According to DFT-r2SCAN, AmEuO4 (R-3m) has an energy of formation of -2.9 eV per atom. At the DFT-r2SCAN level, Zr4C2SbSe (P-6m2) shows an energy of formation of -1.1 eV per atom. According to r2SCAN+rVV10, PuSrCl4 (C2/c) has an energy of formation of -2.6 eV per atom. At the DFT-r2SCAN level, Ir2FeY2 (Immm) shows an energy of formation of -0.7 eV per atom. At the DFT-r2SCAN level, Ni8Te (I4/mmm) shows an energy of formation of 0.1 eV per atom. At the DFT-r2SCAN level, Zr2MnAl (P4/mmm) shows an energy of formation of -0.3 eV per atom. At the DFT-r2SCAN level, Ga6CuNi5 (Cmmm) shows an energy of formation of -0.3 eV per atom. At the DFT-r2SCAN level, Tl3(SeO4)F (P-43m) shows an energy of formation of -1.1 eV per atom.